Calculated properties

We ran r2SCAN+rVV10 on the etch step H(g) → H (on the site's neighbour Ge), with the surface's Ge-Ge parted (the first reaction of H• near the Ge-Ge back bond of (*Ge)(*Si)(*SiF)GeF) on (100) surface of Si0.5Ge0.5 in the 2×1 reconstruction with one F at each end of every dimer (near the site: one Ge that starts bonded to Si at 2.37, Ge at 2.43, Ge at 2.45 and Ge at 2.45 Å, 1.22 nm² cell) (remark: its k-points omit Γ, so the gap may be too wide; one random arrangement of the alloy) and found that its calculated E_g of the thin slab before reaction, surface states included is 1.41 eV and its calculated gap between the highest occupied and lowest unoccupied levels of the thin slab with adsorbed products, including surface states is 0.63 eV.
We ran HSE06-D3(BJ)//r2SCAN+rVV10 on the etch step *SbH2 + *SbH → *Sb + SbH3(g) (SbH3 forming from SbH2 and a neighbouring SbH; once the site has reacted with 3 HCl) on bare (110)-oriented GaSb substrate (in-plane cell area of 1.58 nm²) (remark: its k-points omit Γ, so the gap may be too wide; the path doesn't form the gaseous product) and found that its calculated thin-slab band gap including surface states at the transition state is 0.75 eV.
When the reaction O-H* + O-Mg(C5H5)* → (O)2Mg* + CpH (later ligand exchange; following O-H* + MgCp2 → O-Mg(C5H5)* + CpH; the grafted Mg is bonded to one O and one OH of the surface) on hydroxylated α-cristobalite SiO2(101) (single silanols, 4.9 OH/nm²) (simulation cell of area 1.63 nm²) is calculated with HSE06-D3(BJ)//r2SCAN+rVV10, the calculated thin-slab E_g including surface states prior to reaction is 4.80 eV, the vacuum-aligned highest occupied eigenvalue of the initial slab is -6.37 eV and the pre-reaction slab LUMO (vs. vacuum) is -1.57 eV.
We ran HSE06-D3(BJ)//r2SCAN+rVV10 on the etch step ClF3(g) → ClF2 (near the surface, with no covalent bond to it) + F (on 1 Se), where the ClF2 is held as an anion (ClF3 breaking its Cl-F bond) on monolayer WSe2 (1.51 nm² cell) (remark: its electronic state is in doubt; its k-points omit Γ, so the gap may be too wide) and found that its calculated thin-slab band gap including surface states at the transition state is 0.55 eV.
We ran HSE06-D3(BJ)//r2SCAN+rVV10 on the etch step *AsH2 + *AsH → *As + AsH3(g) (AsH3 forming from AsH2 and a neighbouring AsH; once the site has reacted with 3 HCl) on bare (110)-oriented In0.5Ga0.5As substrate (in-plane cell area of 1.46 nm²) (remark: its k-points omit Γ, so the gap may be too wide; the alloy is an ordered stand-in; the initial surface may have a lower form) and found that its calculated E_g of the thin slab before reaction, surface states included is 1.72 eV, its pre-reaction highest occupied energy level of the slab with respect to vacuum is -6.05 eV and its E_LUMO (slab, before reaction, vs. vacuum) is -4.33 eV.
When the etch step HF(g) → F (on 1 La) + H (on 1 OH), with the surface's La-O parted (HF splitting its H-F bond, starting over La and O) on hydroxylated hexagonal La2O3(0001), with 10.0 OH per nm² (1.20 nm² cell) is calculated with HSE06-D3(BJ)//r2SCAN+rVV10 (remark: the surface has many forms, and lower ones may exist; the surface is metastable, as it has a lower form), the calculated E_g of the thin slab before reaction, surface states included is 4.35 eV, the pre-reaction highest occupied energy level of the slab with respect to vacuum is -5.24 eV, the E_LUMO (slab, before reaction, vs. vacuum) is -0.89 eV and the calculated gap between the highest occupied and lowest unoccupied levels of the thin slab with adsorbed products, including surface states is 4.66 eV.
When the etch step (*N)2(*NH)SiF + COF2(g) → (*N)2SiF2 + *NH(COF) (COF2 breaking the Si-N back bond (to *NH)) on Si3N4 (amorphous, surface F: 4.3 nm⁻², surface NH: 4.3 nm⁻²) (Si site with initial bond lengths Si-F 1.59 Å and Si-N 1.69, 1.80, 1.84 Å, breaking the 1.69 Å bond, 1.16 nm² cell) is calculated with HSE06-D3(BJ)//r2SCAN+rVV10 (remark: one patch of a glass that a learned potential made; one site of one small amorphous model; the surface is metastable, as it has a lower form), the calculated E_g of the thin slab before reaction, surface states included is 4.97 eV, the pre-reaction highest occupied energy level of the slab with respect to vacuum is -6.93 eV and the E_LUMO (slab, before reaction, vs. vacuum) is -1.96 eV.
When the etch step (*Si)3SiBr + HF(g) → (*Si)2SiBrF + *SiH (HF breaking the Si-Si back bond) on (111) surface of silicon with every outermost atom terminated by a single bromine atom (in-plane cell area of 1.15 nm²) is calculated with HSE06-D3(BJ)//r2SCAN+rVV10 (remark: its k-points omit Γ, so the gap may be too wide; other bonds change too; the product probably lies well above its usual form), the calculated gap between the highest occupied and lowest unoccupied levels of the thin slab with adsorbed products, including surface states is 1.88 eV.
We ran HSE06-D3(BJ)//r2SCAN+rVV10 on the etch step *AlF2 + HF(g) → *AlF2-F + H (on 1 O), where F is shared with Al (HF splitting its H-F bond; once the site has reacted with 2 HF) on α-Al2O3 (1-102) surface without adsorbates (in-plane cell area of 1.22 nm²) and found that its calculated E_g of the thin slab before reaction, surface states included is 5.66 eV, its pre-reaction highest occupied energy level of the slab with respect to vacuum is -7.50 eV, its E_LUMO (slab, before reaction, vs. vacuum) is -1.84 eV and its calculated gap between the highest occupied and lowest unoccupied levels of the thin slab with adsorbed products, including surface states is 5.79 eV.
We ran r2SCAN+rVV10 on the etch step (*C)2(*CH)CH + CH3(g) → (*C)2(*CH)C• + CH4(g) (CH3• taking H) on diamond(100)-(2×1) with each dimer atom capped by one H (in-plane cell area of 1.01 nm²) (remark: its k-points omit Γ, so the gap may be too wide) and found that its calculated E_g of the thin slab before reaction, surface states included is 4.36 eV, its calculated thin-slab band gap including surface states at the transition state is 1.92 eV and its calculated electronic gap of the thin product slab (surface states included, no gas-phase products present) is 2.60 eV.
When the etch step *In + *OH + HF(g) + HF(g) → *In-F + HF(g) + H2O(g) (HF turning OH into H2O, with a second HF as the proton's relay) on hydroxylated bixbyite In2O3(111), with 3.4 bridging OH per nm² (1.78 nm² cell) is calculated with HSE06-D3(BJ)//r2SCAN+rVV10, the calculated E_g of the thin slab before reaction, surface states included is 2.70 eV, the pre-reaction highest occupied energy level of the slab with respect to vacuum is -6.47 eV, the E_LUMO (slab, before reaction, vs. vacuum) is -3.77 eV, the calculated electronic gap of the thin product slab (surface states included, no gas-phase products present) is 2.70 eV, the slab HOMO energy vs. vacuum after reaction, with any gas-phase product removed is -6.70 eV and the vacuum-referenced energy of the slab's lowest unoccupied state after reaction and desorption of any volatile product is -4.00 eV.
When the reaction AlMe3 → AlMe2* + Me* (dissociative adsorption) on bare Cu2O(111) (simulation cell of area 1.24 nm²) is calculated with HSE06-D3(BJ)//r2SCAN+rVV10 (remark: the reference surface relaxed to a lower form; the saddle covers only part of the step), the calculated band gap of the thin slab at the transition state (surface states included) is 2.08 eV.